Simulation summary

| crystal | symmetry | case | method | remark | result |
|---|---|---|---|---|---|
| NaHTe | P4/nmm | - | LDA | without LO-TO splitting | highest Γ-point phonon frequency 1928 cm^-1 |
| V3NP | I4/mcm | lattice parameters set to Cr3NP values | PBEsol | - | electronic DOS in a window of about ±0.2 eV centered on the Fermi energy 0.803 states/eV per atom |